Computed values

We ran harmonic transition-state theory on RPBE//rev-vdW-DF2 on the reaction Ti(N(CH3)2)3(Cp)* → Ti(N(CH3)2)3* + (Cp)* on Si-terminated C54-TiSi2(111) precovered with 2.8 (Cp) per nm² (slab cell with a surface area of 1.82 nm²) (remark: may be too fast, as any rise to the separated fragments isn't counted; the reactant is unbound in this method, so this means little) and found that its log10(k1/s⁻¹), forward step, T = 200 °C is -32.0, its log10(k1/s⁻¹), forward step, T = 300 °C is -24.5 and its log10(k1/s⁻¹), forward step, T = 400 °C is -19.2.

We ran harmonic transition-state theory on optB88-vdW//rev-vdW-DF2 on O loss from WO2* to give WO* and O* on the Si-terminated (112) facet of tetragonal-phase WSi2 already covered by 12.1 O adatoms per nm² (slab cell with a surface area of 1.24 nm²) (remark: the same calculation in rev-vdW-DF2 missed its lab check on clean surfaces' barriers; the surface itself rearranges; the layer rearranges into a higher form than its reference, and a lower one may exist; an adsorbed state may be short-lived; may include a further rebuilding of the surface; no saddle, and the path may rise further) and found that its log10(k1/s⁻¹), forward step, T = 200 °C is -10.4, its log10(k1/s⁻¹), forward step, T = 300 °C is -6.4 and its log10(k1/s⁻¹), forward step, T = 400 °C is -3.7.

We ran harmonic transition-state theory on r2SCAN+rVV10//rev-vdW-DF2 on the reaction Ni(iPr-amd)* → Ni* + iPr-amd* on Ni/Si-terminated NiSi(010) (axes b < a < c) (iPr-amd: N,N'-diisopropylacetamidinate) (remark: the same calculation in rev-vdW-DF2 missed its lab check on barriers) and found that its log10(k1/s⁻¹), forward step, T = 200 °C is 1.3, its log10(k1/s⁻¹), forward step, T = 300 °C is 3.3, its log10(k1/s⁻¹), forward step, T = 400 °C is 4.7 and its base-10 logarithm of the per-site reverse rate constant in s⁻¹ at 300 °C and unit coverages is 2.3.

When the reaction Ir(MeCp)(cod)* → Ir(cyclo[C(CH2)CHCHCHCH])(cod)* + H* on Ir(211) precovered with 7.7 CO per nm² (1.82 nm² cell, cod: 1,5-cyclooctadiene) is calculated with harmonic transition-state theory on RPBE//rev-vdW-DF2 (remark: may be too fast, as any rise to the separated fragments isn't counted; the reactant is unbound in this method, so this means little), the log10(k1/s⁻¹), forward step, T = 200 °C is 7.9, the log10(k1/s⁻¹), forward step, T = 300 °C is 8.8 and the log10(k1/s⁻¹), forward step, T = 400 °C is 9.4.

When the reaction Al(CH3)2Cl* → Al(CH3)Cl* + CH3* on Al-terminated RuAl(100) precovered with 1.9 chd per nm² (1.61 nm² cell, chd: 1,3-cyclohexadiene) is calculated with harmonic transition-state theory on RPBE//rev-vdW-DF2 (remark: may be too fast, as any rise to the separated fragments isn't counted), the log10(k1/s⁻¹), forward step, T = 200 °C is 4.0, the log10(k1/s⁻¹), forward step, T = 300 °C is 5.7, the log10(k1/s⁻¹), forward step, T = 400 °C is 6.8 and the log10(sr) at 300 °C, with sr the reactive sticking coefficient without blocking by the layer is -9.5.

When the elementary step CH3CH2I* → C2H5* + I* on F-covered Ru(0001) with 11.8 preadsorbed F atoms per nm² (slab cell with a surface area of 1.02 nm²) is calculated with harmonic transition-state theory on RPBE//rev-vdW-DF2 (remark: the barrier may be far too high, as the path may not begin at the reactant's lowest pose; only an estimate, as no saddle converged), the log10(k1/s⁻¹), forward step, T = 200 °C is -14.8, the log10(k1/s⁻¹), forward step, T = 300 °C is -10.0, the log10(k1/s⁻¹), forward step, T = 400 °C is -6.6 and the log10(sr) at 300 °C, with sr the reactive sticking coefficient without blocking by the layer is -25.2.

When the reaction CH3N(C)CH2CNC* → CH3N(C)CHCNC* + H* on Co(0001) is calculated with harmonic transition-state theory on optB88-vdW//rev-vdW-DF2 (remark: the same calculation in rev-vdW-DF2 missed its lab check on barriers), the log10(k1/s⁻¹), forward step, T = 200 °C is 4.0, the log10(k1/s⁻¹), forward step, T = 300 °C is 5.4, the log10(k1/s⁻¹), forward step, T = 400 °C is 6.5 and the base-10 logarithm of the per-site reverse rate constant in s⁻¹ at 300 °C and unit coverages is 2.6.

We ran harmonic transition-state theory on optB88-vdW//rev-vdW-DF2 on the reaction AlI* → Al* + I* on Al/Co-terminated CoAl(110) precovered with 6.6 O per nm² (0.91 nm² cell) (remark: the same calculation in rev-vdW-DF2 missed its lab check on clean surfaces' barriers) and found that its log10(k1/s⁻¹), forward step, T = 200 °C is 3.5, its log10(k1/s⁻¹), forward step, T = 300 °C is 5.1, its log10(k1/s⁻¹), forward step, T = 400 °C is 6.2 and its base-10 logarithm of the per-site reverse rate constant in s⁻¹ at 300 °C and unit coverages is 8.4.

When the loss of one H atom from adsorbed CH3N to the Pt(111) surface, leaving CH2N* and H* is calculated with harmonic transition-state theory on r2SCAN+rVV10//rev-vdW-DF2 (remark: the same calculation in rev-vdW-DF2 missed its lab check on barriers), the log10(k1/s⁻¹), forward step, T = 200 °C is 3.0, the log10(k1/s⁻¹), forward step, T = 300 °C is 4.8, the log10(k1/s⁻¹), forward step, T = 400 °C is 6.0 and the base-10 logarithm of the per-site reverse rate constant in s⁻¹ at 300 °C and unit coverages is 4.0.

We ran harmonic transition-state theory on rev-vdW-DF2 on H transfer from adsorbed HCOOH to the surface, leaving adsorbed COOH, on Rh(111) already bearing 1.9 MeCp ligands per square nanometer (slab cell with a surface area of 1.57 nm²) (remark: this method missed its lab check on clean surfaces' barriers) and found that its log10(k1/s⁻¹), forward step, T = 200 °C is 9.2, its log10(k1/s⁻¹), forward step, T = 300 °C is 9.8, its log10(k1/s⁻¹), forward step, T = 400 °C is 10.2 and its base-10 logarithm of the per-site reverse rate constant in s⁻¹ at 300 °C and unit coverages is 2.6.

When the reaction Al(CH3)3* → Al(CH3)2* + CH3* on Mo(110) precovered with 6.2 O per nm² (1.12 nm² cell) is calculated with harmonic transition-state theory on r2SCAN+rVV10//rev-vdW-DF2 (remark: the same calculation in rev-vdW-DF2 missed its lab check on clean surfaces' barriers; an adsorbed state may be short-lived; may be too fast, as any rise to the separated fragments isn't counted), the log10(k1/s⁻¹), forward step, T = 200 °C is 12.3, the log10(k1/s⁻¹), forward step, T = 300 °C is 12.4 and the log10(k1/s⁻¹), forward step, T = 400 °C is 12.5.

When bond scission in SiH3CH3* to give CH3* and SiH3* on Si-terminated CoSi2(111) with a pre-existing Co adlayer of 5.4 atoms per nm² (slab cell with a surface area of 1.12 nm²) is calculated with harmonic transition-state theory on rev-vdW-DF2 (remark: this method missed its lab check on clean surfaces' barriers; an adsorbed state may be short-lived; it may split as it lands; only an estimate, as no saddle converged), the log10(k1/s⁻¹), forward step, T = 200 °C is 4.7, the log10(k1/s⁻¹), forward step, T = 300 °C is 5.9 and the log10(k1/s⁻¹), forward step, T = 400 °C is 6.8.

We ran harmonic transition-state theory on rev-vdW-DF2 on the reaction Cu(hfac)2* → Cu(hfac)* + hfac* on Al-terminated θ-CuAl2(001) precovered with 10.9 H per nm² (1.83 nm² cell, hfac: hexafluoroacetylacetonate) (remark: this method missed its lab check on clean surfaces' barriers; the surface itself rearranges; the layer rearranges into a higher form than its reference, and a lower one may exist; it may split as it lands; the saddle has no imaginary mode on a rigid slab; may be too fast, as any rise to the separated fragments isn't counted) and found that its log10(k1/s⁻¹), forward step, T = 200 °C is 12.0, its log10(k1/s⁻¹), forward step, T = 300 °C is 12.1 and its log10(k1/s⁻¹), forward step, T = 400 °C is 12.1.

We ran harmonic transition-state theory on r2SCAN+rVV10//rev-vdW-DF2 on Si2Cl6* dissociation into SiCl2SiCl3* and Cl* on Si-terminated TaSi2(10-12) with 15.7 preadsorbed F atoms per nm² (slab cell with a surface area of 1.53 nm²) (remark: the same calculation in rev-vdW-DF2 missed its lab check on clean surfaces' barriers; the surface itself rearranges; the layer rearranges into a lower form than its reference; the layer has a lower arrangement that the search missed; the barrier may be far too high, as the path may not begin at the reactant's lowest pose; counts from the reactant's rearranged layer; the top may be too high, as its layer is in a higher form than the reactant's; the search may have missed a lower arrangement of the layer; may include a further rebuilding of the surface; no saddle was found on the path; may be too fast, as any rise to the separated fragments isn't counted) and found that its log10(k1/s⁻¹), forward step, T = 200 °C is -13.5, its log10(k1/s⁻¹), forward step, T = 300 °C is -8.7 and its log10(k1/s⁻¹), forward step, T = 400 °C is -5.3.

We ran harmonic transition-state theory on r2SCAN+rVV10//rev-vdW-DF2 on the step Si3H8* + F* → SiH3SiH2SiH2* + HF* on Si-terminated Mo3Si(110) at a pre-existing F coverage of 14.8 per nm² (slab cell with a surface area of 1.35 nm²) (remark: the same calculation in rev-vdW-DF2 missed its lab check on clean surfaces' barriers; the surface itself rearranges; the layer rearranges into a lower form than its reference; it may split as it lands; the layer has a lower arrangement that the search missed; the barrier may be too high, as the path starts above the reactants' lowest state; the layer rearranges into a higher form than its reference, and a lower one may exist; may include a further rebuilding of the surface) and found that its log10 of the forward rate coefficient in s⁻¹ per surface site at 200 °C, for unit coverages of the reactants is -13.4, its log10 of the forward rate coefficient in s⁻¹ per surface site at 300 °C, for unit coverages of the reactants is -9.3 and its log10 of the forward rate coefficient in s⁻¹ per surface site at 400 °C, for unit coverages of the reactants is -6.4.

When the elementary step CH3NH2* → CH3NH* + H* at the Si/Ti-terminated (0001) surface of Ti5Si3 is calculated with harmonic transition-state theory on rev-vdW-DF2 (remark: this method missed its lab check on barriers; the program warned about an electronic state), the log10(k1/s⁻¹), forward step, T = 200 °C is 7.3, the log10(k1/s⁻¹), forward step, T = 300 °C is 8.2, the log10(k1/s⁻¹), forward step, T = 400 °C is 8.9, the base-10 logarithm of the per-site reverse rate constant in s⁻¹ at 300 °C and unit coverages is -8.0 and the log10 of the reactive sticking coefficient at 300 °C is 0.0.